First-principles data

When AgSnGaF$_6$ in #143 ((0001) plane strained biaxially by +3%) is calculated with GGA-PBEsol (remark: without LO-TO splitting), the highest phonon wavenumber at q = 0 (without LO–TO splitting) is 488 1/cm.